Calculated properties

| Crystal | Symmetry | System | Functional | Remark | ¹¹⁹Sn isotropic hyperfine parameter [MHz] | A<sub>dip</sub>(¹¹⁹Sn) (A∥ = A<sub>iso</sub> + 2A_dip) [MHz] |
|---|---|---|---|---|---|---|
| rutile tin(IV) oxide | P4<sub>2</sub>/mnm | Cr<sub>Sn</sub> center, charge +2, spin 1, about C2v symmetry, nucleus: Sn with 6 O at 2.05 to 2.13 Å, 3.16 Å from the atom with the most spin, mean of 2 alike | r²SCAN on HSE06 geometries | the isotropic part lacks core polarization | -291 | -6.29 |